Q: What does B2GP-PLYP-D3(BJ)//ωB97X-D3(BJ) give for the gas-phase dissociative electron attachment e⁻ + SbH(NEtMe)2 → Sb(NEtMe)2 + H⁻ (remark: not checked against measurements)?
A: The thermochemical threshold energy at 0 K is 2.12 eV.

Q: What does ωB97M-V//ωB97X-D3(BJ) give for the gas-phase ion-pair formation e⁻ + Pt(CO)2(NCMe) → Pt(CO)(NCMe)⁻ (rearranged) + CO⁺ + e⁻ (NCMe: acetonitrile) (remark: not checked against measurements; unsure, as CCSD(T) disagrees)?
A: The thermochemical threshold energy at 0 K is 14.41 eV.

Q: What does B2GP-PLYP-D3(BJ)//ωB97X-D3(BJ) give for the gas-phase dissociative ionization e⁻ + Sc(NHMe)3 → Sc(NHMe)2 + NHMe⁺ (rearranged) + 2 e⁻ (remark: not checked against measurements)?
A: The thermochemical threshold energy at 0 K is 9.98 eV.

Task: estimate the PBE0-D3(BJ)//ωB97X-D3(BJ) result for the gas-phase dissociative ionization e⁻ + W(CO)₅(thf) → W(CO)₅⁺ + THF + 2 e⁻ (thf: tetrahydrofuran) (remark: not checked against measurements).
Answer: thermochemical threshold energy at 0 K 9.61 eV